Simulation summary

compound & case & functional & remark & excess stress per face along the cell's 5.04 Å edge (positive if tensile) [N/m] & excess stress per face perpendicular to the cell's 5.04 Å edge (positive if tensile) [N/m] & magnitude of the shear excess stress per face along the cell's 5.04 Å edge [N/m] \\
\hline
a free-standing (001) film of 6 cation layers cut from polar orthorhombic (Pca21) Hf0.5Zr0.5O2 & polar axis c, Hf and Zr in alternate planes, with 1 × (O replaced by 2 F) on each face per 26 Å² cell, faces named by its polarization as cut & r²SCAN+rVV10 & not checked against measurements; the film left that phase as it relaxed, and what it became depends on the search & -2.96 & 2.47 & 0.52 \\